- cadmium iodide, neutral Cd vacancy defect (VCd) in a sheet, supercell of 36 atoms, under iodine-rich conditions: r2SCAN meta-GGA E_f 1.4 eV
- Ti3Pt2PdZn2Al (Amm2), neutral Pt vacancy, 27-atom cell, from the pure elements: DFT-LDA (remark: doubtful: it includes the strain energy of another functional's geometry) E_f 4.2 eV